Computed values

[ωB97M-V//ωB97X-D3(BJ)] the gas-phase dissociative ionization e⁻ + CuCp(C2H4) → Cu(C2H4) + Cp⁺ + 2 e⁻ (remark: not checked against measurements): thermochemical threshold energy at 0 K = 12.10 eV
[B2GP-PLYP-D3(BJ)//ωB97X-D3(BJ)] gas-phase DEA reaction HfBr3 + e⁻ → HfBr2 + Br⁻ (remark: not checked against measurements): thermochemical threshold energy at 0 K = 1.32 eV
[CCSD(T)//ωB97X-D3(BJ)] gas-phase dissociative ionization e⁻ + PH2(iPr) → PH2⁺ + iPr + 2 e⁻ (remark: not checked against measurements): thermochemical threshold energy at 0 K = 12.63 eV
[r2SCAN-D4//ωB97X-D3(BJ)] gas-phase dissociative ionization e⁻ + TaCl3(NEtMe) → TaCl2(NEtMe)⁺ + Cl + 2 e⁻ (remark: not checked against measurements): thermochemical threshold energy at 0 K = 11.04 eV
[B2GP-PLYP-D3(BJ)//ωB97X-D3(BJ)] the gas-phase dissociative ionization e⁻ + Ru(C4H6)(CO) → Ru(C4H6)⁺ + CO + 2 e⁻, ligand: butadiene (remark: not checked against measurements): thermochemical threshold energy at 0 K = 8.88 eV
[ωB97M-V//ωB97X-D3(BJ)] the gas-phase dissociative electron attachment e⁻ + GaCl2(OSiH3) → GaCl2 + SiH3O⁻ (remark: not checked against measurements): thermochemical threshold energy at 0 K = 1.18 eV
[CCSD(T)//ωB97X-D3(BJ)] reaction OsBr3(g) + e⁻ → OsBr2⁻(g) + Br(g) (remark: not checked against measurements): thermochemical threshold energy at 0 K = -0.36 eV
[CCSD(T)//ωB97X-D3(BJ)] gas-phase DEA reaction CrO2 + e⁻ → CrO + O⁻ (remark: not checked against measurements; some of this molecule's thresholds have a large triples correction): thermochemical threshold energy at 0 K = 4.19 eV
[PBE0-D3(BJ)//ωB97X-D3(BJ)] reaction VF4(g) + e⁻ → VF3⁻(g) + F(g) (remark: not checked against measurements; a structure keeps a stray imaginary mode): thermochemical threshold energy at 0 K = 2.80 eV
[ωB97M-V//ωB97X-D3(BJ)] the gas-phase ion-pair formation e⁻ + SiH2ClBr → SiHClBr⁺ + H⁻ + e⁻ (remark: not checked against measurements): thermochemical threshold energy at 0 K = 10.71 eV
[r2SCAN-D4//ωB97X-D3(BJ)] dipolar dissociation (DD) channel e⁻ + SiBrI2 → Br⁻ + [SiI2]⁺ + e⁻ (gas phase) (remark: not checked against measurements): thermochemical threshold energy at 0 K = 7.69 eV
[CCSD(T)//ωB97X-D3(BJ)] reaction CBrI3(g) + e⁻ → CI3⁻(g) + Br(g) (remark: not checked against measurements): thermochemical threshold energy at 0 K = -0.32 eV
[PBE0-D3(BJ)//ωB97X-D3(BJ)] the gas-phase dissociative ionization e⁻ + NbF3Cl2 → NbF3Cl + Cl⁺ + 2 e⁻ (remark: not checked against measurements): thermochemical threshold energy at 0 K = 16.40 eV
[CCSD(T)//ωB97X-D3(BJ)] gas-phase dissociative electron attachment e⁻ + InCpMe → InMe⁻ + Cp (remark: not checked against measurements): thermochemical threshold energy at 0 K = 1.04 eV
[ωB97M-V//ωB97X-D3(BJ)] gas-phase DEA reaction CF3SF5 + e⁻ → SF5CF2 + F⁻, parent molecule: trifluoromethylsulfur pentafluoride (remark: not checked against measurements): thermochemical threshold energy at 0 K = 1.93 eV
[r2SCAN-D4//ωB97X-D3(BJ)] gas-phase dissociative ionization e⁻ + ZnCl(OPh) → ZnCl + OPh⁺ + 2 e⁻ (remark: not checked against measurements): thermochemical threshold energy at 0 K = 11.51 eV
[r2SCAN-D4//ωB97X-D3(BJ)] gas-phase ion-pair formation e⁻ + Ir(acac)(chd) → Ir(chd)⁺ + acac⁻ + e⁻, acac: acetylacetonato, chd: 1,3-cyclohexadiene (remark: not checked against measurements): thermochemical threshold energy at 0 K = 8.62 eV
[PBE0-D3(BJ)//ωB97X-D3(BJ)] the gas-phase dissociative ionization e⁻ + Sc(SiMe3)Cl2 → Sc(SiMe3)Cl + Cl⁺ + 2 e⁻ (remark: not checked against measurements): thermochemical threshold energy at 0 K = 18.17 eV
[ωB97M-V//ωB97X-D3(BJ)] gas-phase DEA reaction HfCl(OH)2 + e⁻ → Hf(OH)2 + Cl⁻ (remark: not checked against measurements): thermochemical threshold energy at 0 K = 1.45 eV
[B2GP-PLYP-D3(BJ)//ωB97X-D3(BJ)] gas-phase dissociative electron attachment e⁻ + MeOCH2CH2OMe → CH2OMe⁻ (rearranged) + CH2OMe, parent molecule: 1,2-dimethoxyethane (remark: not checked against measurements): thermochemical threshold energy at 0 K = 1.62 eV
[ωB97M-V//ωB97X-D3(BJ)] the gas-phase dissociative ionization e⁻ + ZnEt(CF3) → ZnEt⁺ + CF3 + 2 e⁻ (remark: not checked against measurements): thermochemical threshold energy at 0 K = 10.21 eV
[B2GP-PLYP-D3(BJ)//ωB97X-D3(BJ)] gas-phase dissociative ionization e⁻ + AsH(iPr) → AsH + iPr⁺ + 2 e⁻ (remark: not checked against measurements): thermochemical threshold energy at 0 K = 9.60 eV
[CCSD(T)//ωB97X-D3(BJ)] Pd(allyl)(g) + e⁻ → Pd(g) + allyl⁻(g) (remark: not checked against measurements): thermochemical threshold energy at 0 K = 1.29 eV
[PBE0-D3(BJ)//ωB97X-D3(BJ)] the gas-phase dissociative electron attachment e⁻ + Rh(SiH3)(CO) → Rh(CO)⁻ + SiH3 (remark: not checked against measurements): thermochemical threshold energy at 0 K = 1.64 eV